Computed values

crystal & space group & system & theory & closest scandium–selenium distance, charge state +1 [angstrom] & distance of the Sc atom from the lattice site, charge +1 [angstrom] \\
\hline
wurtzite cadmium selenide & P6₃mc & Sc replacing Cd & DD-RSH-CAM & 2.57 & 0.02 \\